| Crystal | Space group | Case | Method | Remark | Result |
|---|---|---|---|---|---|
| NiSi | Pnma | dissolved Al, rich limits set by the pure elements or spontaneous vacancies, ignoring other compounds | PBEsol on r²SCAN geometries | not checked against measurements | activation energy for interstitial diffusion at equilibrium under Ni-rich conditions, referenced to the most stable site 4.92 eV; activation energy for interstitial diffusion at equilibrium under Si-rich conditions, referenced to the most stable site 3.74 eV |
| amorphous InGaZnO4 | - | In atom (neighbours O at 2.07, 2.14, 2.20, 2.24, 2.40 and 2.51 Å; H at 2.13 Å; nearest metal In at 3.21 Å; 2.13 Å from the defect) at interstitial H (charge 0; as H on metal; nearest metals Zn at 1.7 Å, In at 2.1 Å, In at 2.7 Å, In at 3.1 Å and Ga at 3.3 Å) | HSE06 on r²SCAN geometries | a learned potential made the glass; the structure isn't a minimum in HSE06; this method's Ga and In couplings were 30 to 70% too small in two measured radicals; the isotropic part lacks core polarization; this form is never the stable one in HSE06 | isotropic ¹¹⁵In HFCC -206 MHz; weakest principal hyperfine coupling to the indium-115 nucleus -180 MHz; ¹¹⁵In HFCC (intermediate-magnitude principal component) -218 MHz; ¹¹⁵In hyperfine coupling tensor principal component (largest in magnitude) -222 MHz |
| cyclo-C(CHC)CH(O)CHCCHCH adsorption structure on Ru(10-11) | - | - | r²SCAN+rVV10//rev-vdW-DF2 | the same calculation in rev-vdW-DF2 missed its lab check | formation energy w.r.t. CH4(g) + H2O(g) + H2(g) 7.71 eV |
| amorphous oxide of In and Zn in the atomic ratio 2:1 | - | O atom (bonded to 4 In; 3.08 Å from the defect) at an O vacancy holding two H (charge 0; as two H on metals; the missing O was bonded to 4 In; nearest metals In at 2.1 Å, In at 2.2 Å, In at 2.7 Å, In at 3.0 Å and In at 3.5 Å) | HSE06 on r²SCAN geometries | such values missed their lab check; a learned potential made the glass; the structure isn't a minimum in HSE06 | C_Q(¹⁷O) -2.28 MHz |
| a-SiO2 with an OH site density of 4.1 sites/nm² | - | tetrakis(dimethylamido)hafnium adsorbed on a full inhibitor layer of methanesulfonic acid (bound by MeSO3H + OH* → CH3SO3* + H2O; 3.4 per nm²), 1.45 nm² surface unit cell | HSE06-D3(BJ)//r²SCAN+rVV10 | not checked against measurements; one patch of a glass that a learned potential made; the adsorbed precursor has a lower state, perhaps behind a barrier; the slab has a lower form | molecular ΔE_ads (negative for binding) -0.88 eV |
| gaseous Sn(OtBu)3⁻ | - | singlet, anion of: tris(tert-butoxo)tin | ωB97X-D3(BJ) | - | stockholder (Hirshfeld) charge on Sn 0.29 e; least positive Hirshfeld charge on one tert-butoxo ligand -0.46 e; most positive Hirshfeld charge on one tert-butoxo ligand -0.41 e |
| the gas-phase dissociative electron attachment e⁻ + SnMe3(OSiH3) → SnMe3 + SiH3O⁻ | - | - | ωB97M-V//ωB97X-D3(BJ) | not checked against measurements | E_th (thermochemical, 0 K) 1.20 eV |
| gaseous SiF2Cl2⁻ | - | doublet, anion of: dichlorodifluorosilane | ωB97X-D3(BJ) | - | stockholder (Hirshfeld) charge on Si 0.23 e; Hirshfeld charge q(F) per atom -0.25 e; Hirshfeld charge q(Cl) per atom -0.36 e; Si Hirshfeld spin population 0.57; Hirshfeld spin on each F 0.03; Hirshfeld spin on each Cl 0.19 |
| gaseous tetrakis(dimethylamido)tin (Sn(NMe2)4) | - | N atom (bonded to 2 C and Sn; one of 4 alike), free gas-phase molecule | RPBE ΔSCF on r²SCAN+rVV10 geometries | - | N 1s XPS binding energy on the vacuum scale with single-line experimental calibration 403.32 eV; N 1s chemical shift referenced to the nitrogen atom bonded to 3 H in the free NH3 molecule -2.20 eV |
| α-alumina | R-3c, #167 | N_{O}-C_{O}, charge 0, spin 1/2, about C1 symmetry, nucleus: C with 1 N at 1.54 Å and 3 Al at 1.94 to 2.04 Å, part of the defect and with the most spin | r²SCAN on HSE06 geometries | in a test radical the isotropic part was over 25% off the all-electron value | ¹³C Fermi contact term a 101 MHz; dipolar ¹³C hyperfine coupling constant T (A∥ = a_iso + 2T) 63.6 MHz |
| chlorinated monoclinic HfO2(-111) surface at a Cl coverage of 9.2 nm⁻² | - | ligand transfer Cl* + Al(CH3)3 → CH3* + AlCl(CH3)2, which hands CH3 to a top Hf atom (originally bonded to 4 O and 3 Cl), surface unit cell of 1.31 nm² | transition-state theory on HSE06-D3(BJ)//r²SCAN+rVV10 | r2SCAN+rVV10 missed its lab check on barriers; a lower path may exist; includes the strain of a crowded layer | log10 of the rate per vacant site in s⁻¹ for barrier crossing from the gas phase, 1 Torr and 150 °C -9.1; log10 of the rate per vacant site in s⁻¹ for barrier crossing from the gas phase, 1 Torr and 250 °C -7.6; log10 of the rate per vacant site in s⁻¹ for barrier crossing from the gas phase, 1 Torr and 350 °C -6.5; lg(k/s⁻¹) at 150 °C, reactant already adsorbed -4.8; lg(k/s⁻¹) at 250 °C, reactant already adsorbed -1.8; lg(k/s⁻¹) at 350 °C, reactant already adsorbed 0.2 |
| gas-phase reaction CH3F → CH2F + H | - | - | CCSD(T)//PBE0-D3(BJ) | not checked against measurements | molar reaction enthalpy at 298 K 421.8 kJ/mol |
| HF adsorbed on hydroxylated rutile SnO2(110), with 4.7 terminal OH and 4.7 bridging OH per nm² | - | coverage 0.78 per nm², intact | r²SCAN+rVV10 | partly dissociated, with a bond stretched by over 18% | substrate deformation energy E_def,sub 0.55 eV; adsorbate preparation energy 0.57 eV; interaction energy (E_int) of the distorted fragments, adsorbate and surface -1.87 eV; dispersion component of the adsorption energy from the nonlocal correlation functional -0.07 eV; change in zero-point energy upon adsorption 0.05 eV; largest harmonic wavenumber of the adsorbed species 1558 1/cm |
| zinc- and silicon-codoped wurtzite GaN, with 16.7% and 16.7% of cation sites occupied, respectively | - | (0001) film, ε_xx = ε_yy = -2%, single SQS cell (Ga32Zn8Si8N48) | DFT-PBEsol | not checked against measurements | electromechanical coupling coefficient k_t² 0.6 % |
| clean Ir(111) | - | C atom (in CH2; bonded to 2 H, and to 2 Ir of the surface) of the adsorbed product of the step Me* → CH2* + H* (earlier: Me is adsorbed alone), surface coverage 0.98 nm⁻² | RPBE ΔSCF on r²SCAN+rVV10 geometries | the product may have lower forms | C 1s core-electron binding energy (CEBE) from E_F on a scale anchored to one measured line 283.12 eV |
| CuAl2 | I4/mcm | In migration by the vacancy mechanism, on Al's site, paired with a vacancy of Al | DFT (r2SCAN) | this method missed its lab check | diffusion activation energy at constant vacancy concentration 0.53 eV |
| Si(110), with one H on each top Si atom, after adsorbing 2.4 HCl per nm² | - | removal of one surface atom as SiHCl2(g), 1.25 nm² cell | r²SCAN+rVV10 | not checked against measurements; a rebuilt layer, which a real surface needn't reach; an upper bound | E_removal (easiest site found, any ligands from the surface) 3.19 eV |
| fourth transition state in the aqueous cleavage of the Si-N bond of Si(OSiH3)2(NH2)-NHSiH3 (a cluster model of silicon oxynitride) by HF2⁻ | - | 3 further explicit waters, etchant at 1 mol/L, associative path; at this point: H transfer | ωB97M-V/SMD//B3LYP-D4 | - | Si(central)–N(leaving) Wiberg index 0.40; intrinsic atomic orbital partial charge on the central silicon atom 1.83 e; partial charge on the leaving nitrogen from intrinsic atomic orbital analysis -0.92 e |
| amorphous Al2O3 on amorphous InGaZn4O7 | - | O atom (bonded to 3 Al at 1.82 to 1.96 Å; 4.5 Å from the defect's centre; 5.3 Å into the amorphous Al2O3 from the interface) at an O vacancy (charge 0; 5.1 Å into the amorphous Al2O3 from the interface) in a stack | HSE06 ΔSCF | atoms' shifts narrowly missed their lab check; one small model of the interface | O 1s CLS vs. the same atom with the defect absent -0.04 eV |
| the reaction Ti(N(CH3)2)4* → Ti(CH3NCH2)(N(CH3)2)3* + H* on Al-terminated γ-TiAl(110) | - | - | optB88-vdW//rev-vdW-DF2 | the same calculation in rev-vdW-DF2 missed its lab check; DFT didn't follow the whole path | E_a from the adsorbed reactant 1.28 eV; saddle-point energy with respect to the gaseous reactant -0.46 eV |
| disordered RuO2 layer on Ru(0001), with 3.8 OH per nm² (a model of ruthenium's native oxide) | - | reaction [C6H6N]* + Ru(tmm)(CO)3 → [C6H6N]Ru(tmm)(CO)2* + CO (Ru(tmm)(CO)3 = tricarbonyl(trimethylenemethane)ruthenium) at a full inhibitor layer of aniline (bound by aniline + OH* → C6H6N* + H2O; 3.8 per nm²), less one molecule per cell,, 1.57 nm² cell | optB88-vdW//r²SCAN+rVV10 | not checked against measurements; a spectator ligand has slipped on or left its metal; from a constrained structure, not a true saddle; its electronic state is in doubt; one patch of a glass that a learned potential made; the true top may be higher | saddle-point energy relative to the isolated reactants 1.60 eV; activation barrier from the adsorbed state 2.74 eV |
| amorphous In-Ga-Zn oxide (In:Ga:Zn = 4:1:1) | - | O atom (bonded to 2 In, 1 Ga and 1 Zn; 2.67 Å from the defect) at an O vacancy holding two H (charge +2; as one H on metal and a hydroxyl; the missing O was bonded to 2 In, 1 Ga and 1 Zn; nearest metals In at 1.6 Å, Ga at 2.4 Å, In at 2.5 Å, Zn at 2.8 Å and In at 3.7 Å) | DFT (r2SCAN) | such values missed their lab check; a learned potential made the glass | C_Q(¹⁷O) 2.72 MHz; quadrupolar asymmetry parameter η_Q 0.75 |
| oxygen vacancy in amorphous indium–gallium oxide (In:Ga atomic ratio 1:2) | - | simulation cell of 180 atoms, sample ID 5 | r²SCAN + transition-state theory | a learned potential made the glass; not checked against measurements | activation energy of the defect diffusion coefficient, charge +2, 100–400 °C 0.85 eV; log10 D_0 (cm²/s), q = +2, 100–400 °C -2.8 |
| amorphous oxide of In and Zn in the atomic ratio 1:1 | - | O atom (bonded to 3 In and 1 Zn at 2.13 to 2.19 Å), quenched sample no. 1, free of defects | DFT (r2SCAN) | such values missed their lab check; a learned potential made the glass | C_Q(¹⁷O) 2.92 MHz; quadrupolar asymmetry parameter η_Q 0.22 |